Calculated properties

According to rev-vdW-DF2, the tungsten molybdenum oxide WMo3O12 in Pm, #6 (+3% (001) biaxial strain) has a hole effective mass mh* harmonically averaged over directions of 1.973 m_e, an E(ε) − E(0) of 15.95 meV/atom and an average in-plane stress (σxx + σyy)/2 (tensile > 0) of 6.365 GPa.
According to PET-OMat-S (machine-learned potential), the magnesium hafnium oxide MgHf2O5 in Cmcm, #63 has a cell volume per atom of 13 Å³/atom.